First-principles data

Crystal & Space group & Case & Functional & Remark & Result \\
\hline
pyrite-type platinum diarsenide & - & - & PET-MAD-S 1.6 (machine-learned potential) & without LO-TO splitting & top optical phonon 279 cm⁻¹ \\
RbCa2AsSe & I-4m2 & - & DFT-PBE & - & mean electron mass 0.26 electron masses \\
Hf2Ti3N5 & Immm & +0.8% biaxial strain in the (001) plane & DFT-r2SCAN & - & lattice constant a 3.114 Å; lattice constant b 4.407 Å; lattice constant c 15.33 Å; density 9.005 g/cm³; mean distance to the nearest neighbour 2.158 Å; shortest distance from Hf to its first shell of neighbours 2.179 Å \\
ordered Hf0.4Zr0.6N & R-3m & - & r²SCAN+rVV10+SOC & - & computed band gap 0.00 eV \\
chromium iron chloride CrFeCl4 & Cm & - & rev-vdW-DF2 & - & mean distance from the Cl site to its first shell of neighbours 2.434 Å \\
BAlNSb & R3m & at 4 GPa & DFT-PBEsol & doubtful & mean Fermi velocity 11.39 10⁵ m/s \\
InGaPSb & Pmm2 & - & DFT-PBEsol & - & bulk modulus 58 GPa \\
Hf2 O1 S3 & P21 & under biaxial strain of -1.6% in the (100) plane & DFT-PBE & - & energy relative to the unstrained cell 4.157 meV/atom; mean in-plane stress, positive in tension -2.148 GPa \\
ordered W0.5Mo0.5S2 & P-6m2 & +1% uniaxial strain parallel to [1-100] & PBE+D3(BJ) & - & energy relative to the unstrained cell 1.103 meV/atom; uniaxial stress, positive in tension 2.203 GPa \\
Cr2 I1 P1 & Pmn21 & -1% uniaxial strain parallel to [001] & DFT-PBE & - & longest distance from Cr to its first shell of neighbours 2.460 Å; mean transverse strain 0.308 % \\
Br1 Pb1 S2 Sb1 & C2/m & - & r²SCAN+rVV10 & - & mean electron mass 0.35 electron masses \\
Cd1 S1 Se2 Zn2 & Cm & -1% uniaxial strain parallel to [100] & HSE06@PBE & - & computed smallest direct gap 1.907 eV \\